Simulation summary

The neutral silicon self-interstitial in ordered Si0.125Ge0.875 (#35) (-1% biaxial (110) strain, 32-atom supercell, Si-rich conditions) was studied in PET-MAD-S 1.6+D3(BJ) (machine-learned potential), where its E_form equals 4.19 eV.